First-principles data

Within r²SCAN, Er-doped polar orthorhombic Hf0.5Zr0.5O2 (Pca2₁) with Er on 12.5% of cation sites and charge-compensating vacancies on 3.12% of O sites (zero pressure, one Hf14Zr14Er4O62 SQS) (remark: not checked against measurements) is found to have a lattice constant a of 5.270 Å, a lattice constant b of 5.087 Å and a lattice constant c of 5.136 Å.
Within RPBE, Re on Sc's site in L12 Al3Sc (Pm-3m) (remark: not checked against measurements) is found to have an isotropic principal value of the elastic dipole (positive if it expands the crystal) of -5.9 eV.
Within rev-vdW-DF2, a single Br-for-W substitution 3.1 Å under the terminating Si plane of tetragonal WSi2(112) (off-site relaxation of Br) (remark: this method missed its lab check on pure metals; metastable, as a structure with a displaced host atom lies over 1 eV lower) is found to have a substitution energy (Br taken from gaseous HBr minus ½ H2, W returned to solid W) of 5.36 eV.
Within r2SCAN + Landauer transport, Ni at the Σ5 (310)[001] symmetric tilt grain boundary in fcc Rh (substitutional at Rh site, 1.09 solute atoms/nm²) (remark: this method missed its lab check on pure metals' clean boundaries; what a magnetic solute adds depends strongly on the functional; the functionals differ on the solute's moment; may not be converged) is found to have a specific resistance added to the clean boundary's of -0.001 fΩ m², a specific resistance of 0.524 fΩ m², a mean electron reflection probability of 55.3 % and a Landauer conductance per area of 1.056 ×10¹⁵ S/m².